Computed values

Within r2SCAN+rVV10, a W atom (bonded to 6 C, and to Ga of the surface) of intact adsorbed W(CO)6 on bare (10-10) face of GaN (coverage 1.01 × 10¹⁴ cm⁻²) (remark: at best metastable, as a reacted form is lower) is found to have a shortest W-C bond distance of 2.00 Å, a maximum W–C bond length of 2.26 Å, a distance from adsorbate W to the bonded surface Ga atom of 2.98 Å and a Δz above the uppermost heavy atom of the adsorbate-free surface of 2.8 Å.